First-principles data

Compound & Space group & Method & DOS within ~0.2 eV of E$_{F}$ [states/eV per atom] & Mean carrier speed at the Fermi energy [10⁵ m/s] \\
\hline
HfTi2N & Cmmm & r²SCAN-L & 0.451 & 3.529 \\